An O atom (bonded to 2 Ga and 1 Zn; 2.24 Å from the defect) at interstitial H (charge +1; as a hydroxyl; nearest metals Ga at 2.4 Å, Zn at 2.7 Å, Zn at 2.9 Å, Zn at 2.9 Å and Ga at 3.1 Å) in amorphous InGaZnO4 of low density (5.24 g/cm³) was studied in DFT (r2SCAN) (remark: such values missed their lab check; a learned potential made the glass), where its ¹⁷O quadrupolar coupling constant C_Q equals 3.73 MHz and its EFG asymmetry parameter η equals 0.48.

Within HSE06 on r²SCAN geometries, an O atom (bonded to 1 In and 2 Ga; 3.46 Å from the defect) at interstitial H (charge +1; as a hydroxyl; nearest metals Ga at 2.4 Å, In at 2.5 Å, Ga at 2.6 Å, In at 2.7 Å and Ga at 2.8 Å) in amorphous indium-gallium oxide (1:2 In:Ga) (remark: such values missed their lab check; a learned potential made the glass) is found to have a ¹⁷O quadrupolar coupling constant C_Q of 3.28 MHz.

Within r²SCAN with semicore states, an O atom (bonded to 2 In and 2 Zn at 1.97 to 2.24 Å) in amorphous indium-zinc oxide (1:1 In:Zn) (pristine structure from quench run 3) (remark: such values missed their lab check; a learned potential made the glass) is found to have a ¹⁷O quadrupolar coupling constant C_Q of 2.15 MHz.

An O atom (bonded to 2 In and 2 Ga; 3.24 Å from the defect) at an O vacancy (charge +2; the missing O was bonded to 2 In, 1 Ga and 1 Zn; nearest metals Zn at 1.9 Å, Ga at 2.0 Å, In at 2.4 Å, In at 2.6 Å and Ga at 3.3 Å) in amorphous In-Ga-Zn-O (In:Ga:Zn = 2:1:2) was studied in DFT (r2SCAN) (remark: such values missed their lab check; a learned potential made the glass), where its ¹⁷O quadrupolar coupling constant C_Q equals 2.05 MHz and its EFG asymmetry parameter η equals 0.81.

An O atom (bonded to 2 Ga and 1 Zn; 3.65 Å from the defect) at interstitial H (charge -1; as H on metal; nearest metals Ga at 1.5 Å, Zn at 2.6 Å, Ga at 3.0 Å, Ga at 3.0 Å and Ga at 3.1 Å) in amorphous In-Ga-Zn-O (In:Ga:Zn = 1:3:2) was studied in LAK on r²SCAN geometries (remark: such values missed their lab check; a learned potential made the glass; usually not the lowest form at this charge), where its ¹⁷O quadrupolar coupling constant C_Q equals 4.09 MHz.

An O atom (bonded to 1 Ga and 3 Zn; 3.72 Å from the defect) at interstitial H (charge -1; as H on metal; nearest metals Zn at 1.6 Å, Zn at 1.7 Å, Zn at 2.9 Å, Ga at 3.0 Å and Zn at 3.2 Å) in amorphous gallium-zinc oxide (1:2 Ga:Zn) was studied in DFT (r2SCAN) (remark: such values missed their lab check; a learned potential made the glass; usually not the lowest form at this charge), where its ¹⁷O quadrupolar coupling constant C_Q equals -1.69 MHz and its EFG asymmetry parameter η equals 0.77.

An O atom (bonded to 3 Ga; 2.68 Å from the defect) at an O vacancy (charge +2; the missing O was bonded to 3 Ga; nearest metals Ga at 2.4 Å, Ga at 2.5 Å, Ga at 2.6 Å, Ga at 3.5 Å and Ga at 3.5 Å) in amorphous form of Ga$_2$O$_3$ was studied in DFT (r2SCAN) (remark: such values missed their lab check; a learned potential made the glass; includes a lasting rearrangement of the glass; the sign means little, as η is near 1), where its ¹⁷O quadrupolar coupling constant C_Q equals -5.63 MHz and its EFG asymmetry parameter η equals 0.95.

An O atom (neighbours Ga at 1.86 Å (which has 5 O), Zn at 1.95 Å (4 O), In at 2.08 Å (5 O); 3.62 Å from the defect) at an O vacancy holding one H (charge -1; as H on metal; the missing O was bonded to 1 In, 2 Ga and 1 Zn; nearest metals Zn at 1.8 Å, In at 2.2 Å, Ga at 2.4 Å, Ga at 3.1 Å and Zn at 3.4 Å) in amorphous In-Ga-Zn oxide (In:Ga:Zn = 1:2:1) was studied in HSE06 on r²SCAN geometries (remark: such values missed their lab check; a learned potential made the glass; it may ionize in a larger cell; metals trap two of the electrons, and in HSE06 such forms are almost never as stable as charge +1), where its ¹⁷O quadrupolar coupling constant C_Q equals 4.27 MHz and its EFG asymmetry parameter η equals 0.20.

An O atom (bonded to 2 In and 2 Zn; to 3 In and 1 Zn without the defect; 3.66 Å from the defect) at an O vacancy (charge 0; the missing O was bonded to 4 In; nearest metals In at 1.9 Å, In at 2.0 Å, In at 2.6 Å, In at 2.6 Å and In at 3.6 Å) in amorphous In-Ga-Zn-O (In:Ga:Zn = 3:1:1) was studied in DFT (r2SCAN) (remark: such values missed their lab check; a learned potential made the glass), where its ¹⁷O quadrupolar coupling constant C_Q equals -2.37 MHz and its EFG asymmetry parameter η equals 0.24.

Within HSE06 on r²SCAN geometries, an O atom (bonded to 1 In, 2 Ga and 1 Zn at 1.84 to 2.11 Å) in amorphous In-Ga-Zn-O (In:Ga:Zn = 1:3:6) (pristine structure from quench run 3) (remark: such values missed their lab check; a learned potential made the glass) is found to have a ¹⁷O quadrupolar coupling constant C_Q of 3.28 MHz.

Within LAK on r²SCAN geometries, an O atom (of a hydroxyl; neighbours Zn at 1.97 Å (which has 3 O), In at 2.15 Å (6 O), In at 2.35 Å (5 O); H at 1.024 Å; 1.02 Å from the defect) at an O vacancy holding two H (charge +2; as one H on metal and a hydroxyl; the missing O was bonded to 1 In, 1 Ga and 2 Zn; nearest metals Zn at 1.7 Å, Ga at 2.0 Å, Zn at 2.1 Å, In at 3.0 Å and Ga at 3.4 Å) in amorphous In-Ga-Zn oxide (In:Ga:Zn = 3:1:2) (remark: such values missed their lab check; a learned potential made the glass; includes a lasting rearrangement of the glass) is found to have a ¹⁷O quadrupolar coupling constant C_Q of -3.50 MHz and an EFG asymmetry parameter η of 0.50.

An O atom (bonded to 3 In; 2.88 Å from the defect) at an O vacancy holding one H (charge -1; as H on metal; the missing O was bonded to 3 In; nearest metals In at 2.1 Å, In at 2.1 Å, In at 3.1 Å, In at 3.6 Å and Ga at 3.7 Å) in amorphous In-Ga-Zn-O (In:Ga:Zn = 10:1:1) was studied in LAK on r²SCAN geometries (remark: such values missed their lab check; a learned potential made the glass; it may ionize in a larger cell; metals trap two of the electrons, and in HSE06 such forms are almost never as stable as charge +1; includes a lasting rearrangement of the glass), where its ¹⁷O quadrupolar coupling constant C_Q equals 5.66 MHz.